Calculated properties

According to LAK on r²SCAN geometries, α-Ga2O3 (R-3c) with Ta on 1.56% of the Ga sites (6.5×10²⁰ cm⁻³) (periodic array of neutral dopants, at the undoped r2SCAN lattice, site symmetry 1, no spin-orbit coupling) (remark: not checked against measurements; another form is close in energy, and other methods may prefer it) has a Ta character at the bottom of the conduction band of 1.8 % and a CBM spin splitting (minority − majority) of 0.012 eV.